Computed values

r2SCAN+rVV10 run on Rb3Pr2PmS6 in C2/m finished: valence-band separation E_v1 − E_v2 = 0.00 eV